We ran rev-vdW-DF2 on the (0 0 1) face of PdNiSi2 [P2_1/m, #11] (5.8-Å-thick slab) (remark: doubtful: the k-mesh, or the interpolation on it, may be too coarse) and found that its electronic density of states near the Fermi level (within about 0.2 eV) is 0.538 states/eV per atom. When the (1 0 0) face of AlBP2 [C2/m, #12] (11.7-Å-thick slab) is calculated with PBE+D3, the electronic density of states near the Fermi level (within about 0.2 eV) is 0.224 states/eV per atom. When the (0 1 0) face of FeCoNi [Imm2, #44] (7.0-Å-thick slab) is calculated with PBEsol, the electronic density of states near the Fermi level (within about 0.2 eV) is 1.185 states/eV per atom, the spin polarisation near the Fermi level is -69.33 % and the max. atomic spin moment m_s is 2.798 μB. We ran PBEsol on the (0 1 0) face of IrNiGeSi [Pmc2_1, #26] (5.9-Å-thick slab) (remark: doubtful) and found that its electronic density of states near the Fermi level (within about 0.2 eV) is 0.552 states/eV per atom. We ran PBEsol on K2Au3 [Immm, #71] and found that its electronic density of states near the Fermi level (within about 0.2 eV) is 0.208 states/eV per atom. We ran PBE+D3(BJ) on a sheet of HfTe2 [P-3m1] (3 layers) and found that its electronic density of states near the Fermi level (within about 0.2 eV) is 0.279 states/eV per atom. We ran PBE on the (001) surface of HfNbO4 [I41/a] (5.2 Å film) and found that its electronic density of states near the Fermi level (within about 0.2 eV) is 0.824 states/eV per atom. We ran r2SCAN on the (1 0 0) face of TaWSi4 [C2/m, #12] (8.0-Å-thick slab) and found that its electronic density of states near the Fermi level (within about 0.2 eV) is 0.499 states/eV per atom. We ran LDA on the (3 1 1) face of face-centered cubic Ni (14.5-Å-thick slab) and found that its electronic density of states near the Fermi level (within about 0.2 eV) is 1.703 states/eV per atom, its spin polarisation near the Fermi level is -77.90 % and its max. atomic spin moment m_s is 0.684 μB. When the (1 0 0) face of D022-TiGa3 (9.5-Å-thick slab) is calculated with PBE, the electronic density of states near the Fermi level (within about 0.2 eV) is 0.733 states/eV per atom. When ScAg2 [I4/mmm, #139] is calculated with PBEsol, the electronic density of states near the Fermi level (within about 0.2 eV) is 0.415 states/eV per atom and the average Fermi velocity is 5.072 10⁵ m/s. We ran PBE on HgZnSeTe [R3m] (remark: doubtful) and found that its electronic density of states near the Fermi level (within about 0.2 eV) is 0.019 states/eV per atom. We ran PBE+D3(BJ) on a sheet of Mg3CuCl8 [P2/m] (2 layers) and found that its electronic density of states near the Fermi level (within about 0.2 eV) is 0.421 states/eV per atom, its spin polarisation near the Fermi level is -99.70 % and its max. atomic spin moment m_s is 0.528 μB. When the (1 0 0) face of WMo [Cmmm, #65] (7.9-Å-thick slab) is calculated with rev-vdW-DF2, the electronic density of states near the Fermi level (within about 0.2 eV) is 1.313 states/eV per atom. When Mg5Pb [P-62m, #189] is calculated with PBEsol (remark: doubtful), the electronic density of states near the Fermi level (within about 0.2 eV) is 0.451 states/eV per atom. When the (11-20) surface of ScTaC2 [R-3m] (4.8 Å film) is calculated with PBEsol, the electronic density of states near the Fermi level (within about 0.2 eV) is 0.483 states/eV per atom. We ran PBEsol on the (1 0 0) face of SrAl4 [I4/mmm, #139] (6.6-Å-thick slab) and found that its electronic density of states near the Fermi level (within about 0.2 eV) is 0.510 states/eV per atom. We ran PBE+SOC on a (101) slab of RuNi (approx. thickness: 8 Å, orientation: {111} (parent cubic basis)) and found that its electronic density of states near the Fermi level (within about 0.2 eV) is 1.534 states/eV per atom. When the (0 1 0) face of Co4HfZrSi4 [C2/m, #12] (7.4-Å-thick slab) is calculated with r2SCAN, the electronic density of states near the Fermi level (within about 0.2 eV) is 0.907 states/eV per atom. We ran PBEsol on Fe3Co [Pmma, #51] and found that its electronic density of states near the Fermi level (within about 0.2 eV) is 0.646 states/eV per atom, its spin polarisation near the Fermi level is 7.67 % and its max. atomic spin moment m_s is 2.618 μB. When a (100) slab of ReCoB (ca. 8 Å thick, outermost cobalt exchanged for gold) is calculated with PW91, the electronic density of states near the Fermi level (within about 0.2 eV) is 0.649 states/eV per atom. We ran r2SCAN on the (1 0 0) face of ZrTi2O [Cmmm, #65] (4.7-Å-thick slab) and found that its electronic density of states near the Fermi level (within about 0.2 eV) is 1.045 states/eV per atom. We ran PBEsol on the (1 1 0) face of TiCuAl2 [P4/mmm, #123] (8.1-Å-thick slab) and found that its electronic density of states near the Fermi level (within about 0.2 eV) is 0.582 states/eV per atom. We ran LDA on the (0 0 1) face of anti-rutile Ti2N (6.0-Å-thick slab) and found that its electronic density of states near the Fermi level (within about 0.2 eV) is 1.096 states/eV per atom. We ran PBEsol on TiHfCN [P4/mmm, #123] and found that its electronic density of states near the Fermi level (within about 0.2 eV) is 0.287 states/eV per atom and its average Fermi velocity is 6.832 10⁵ m/s. When Si3C2Ge [Imm2, #44] is calculated with RPBE+D3, the electronic density of states near the Fermi level (within about 0.2 eV) is 0.135 states/eV per atom. When the (1 1 1) face of Li3As [Pm-3m, #221] (9.1-Å-thick slab) is calculated with RPBE, the electronic density of states near the Fermi level (within about 0.2 eV) is 0.400 states/eV per atom. We ran PBE on the (11-20) face of IrCu [P-6m2, #187] (5.3-Å-thick slab) and found that its electronic density of states near the Fermi level (within about 0.2 eV) is 1.004 states/eV per atom. When TiPtSi2 [Pmn21] is calculated with PW91, the electronic density of states near the Fermi level (within about 0.2 eV) is 0.439 states/eV per atom. We ran PBE on the (11-20) face of SrSi2 [R-3m, #166] (3.9-Å-thick slab) (remark: doubtful) and found that its electronic density of states near the Fermi level (within about 0.2 eV) is 0.288 states/eV per atom. We ran RPBE on the (001) surface of MgPb [C2/m] (10.7 Å film) and found that its electronic density of states near the Fermi level (within about 0.2 eV) is 0.485 states/eV per atom. We ran PBEsol on the (0 1 0) face of W3Mo [Cmmm, #65] (8.9-Å-thick slab) and found that its electronic density of states near the Fermi level (within about 0.2 eV) is 0.704 states/eV per atom.